Calculated properties

## tantalum disilicide (space group P6_222, No. 180), N at a vacancy trap on the Ta sublattice
r²SCAN results
remark: not checked against measurements
log10 of the vacancies per host atom needed to trap half of the N (100 °C): -14.1
log10 of the vacancies per host atom needed to trap half of the N (400 °C): -8.1
log10 of the vacancies per host atom needed to trap half of the N (800 °C): -5.3

## platinum dialuminide (space group Fm-3m, No. 225), N at a vacancy trap on the Pt sublattice
PBEsol on rescaled r2SCAN geometries results
remark: not checked against measurements; the lowest interstitial has a host atom off its site, which may take a high barrier to reach; in the undisturbed crystal it would dissolve less, bind to vacancies much more strongly and perhaps move faster
log10 of the vacancies per host atom needed to trap half of the N (100 °C): -21.8
log10 of the vacancies per host atom needed to trap half of the N (400 °C): -12.1
log10 of the vacancies per host atom needed to trap half of the N (800 °C): -7.6

## ditungsten carbide (space group P-31m, No. 162), N at a vacancy trap on the W sublattice
RPBE on rescaled r2SCAN geometries results
remark: not checked against measurements; the lowest interstitial has a host atom off its site, which may take a high barrier to reach; in the undisturbed crystal it would dissolve less, bind to vacancies more strongly and perhaps move faster
log10 of the vacancies per host atom needed to trap half of the N (100 °C): -13.5
log10 of the vacancies per host atom needed to trap half of the N (400 °C): -7.5
log10 of the vacancies per host atom needed to trap half of the N (800 °C): -4.7